Calculated properties

ordered WSe0.5Te1.5 in P-6m2, neutral selenium vacancy defect (Vac_{Se}), 48-atom cell | HSE06 | calculated widest DOS gap near the Fermi level E_F: 0.270 eV | calculated E_gap (HOMO-LUMO): 0.270 eV
HfZr3S4Se4 in P3, As substituting for S (next to 1 Hf and 2 Zr), 1 in 12 | rMS-RPBEl | calculated widest DOS gap near the Fermi level E_F: 0.619 eV | calculated E_gap (HOMO-LUMO): 0.000 eV
RbAlC2O6 in R-3, substitutional germanium on the aluminum site (Ge_{Al}), 1 in 4 | HSE06 | calculated widest DOS gap near the Fermi level E_F: 3.296 eV | calculated E_gap (HOMO-LUMO): 1.266 eV | net μ_spin per cell: 1 μB | largest local magnetic moment (spin contribution): 0.383 μB
BiSb5S2Te7 in P1, Sn substituting for Sb (site 2 of 5), 1 in 10 | HSE06+D3(BJ) | calculated widest DOS gap near the Fermi level E_F: 0.366 eV | calculated E_gap (HOMO-LUMO): 0.000 eV